ordered Cd$_{0.25}$Hg$_{0.5}$Zn$_{0.25}$Te [P$\bar{4}$m2], +1% (110) biaxial strain
functional: B1WC
theoretical band gap: 0.60 eV